Calculated properties

## In5As4P (P-4m2)
r2SCAN+rVV10 results
mean atomic volume: 27.6 Å³/atom

## Ga2SiS5 (P-1)
r2SCAN+rVV10 results
heat of formation: -0.74 eV per atom